Computed values

Calculations on a V_O carrying 2 extra H atoms near the amorphous SiO2/orthorhombic HfO2(100) interface (0.7 Å into the orthorhombic HfO2 from interface 1) with TASK (remark: one site in one model; shallow levels aren't counted; the passivant doesn't stay bonded at the defect; a charge that is stable in HSE06 wasn't tried in r2SCAN; its depth differs with its charge) yield a lowest-energy charge state with the Fermi level at the valence-band maximum of orthorhombic HfO2 of 4 e and a q_stable at EF = E_CBM of orthorhombic HfO2 of -1 e.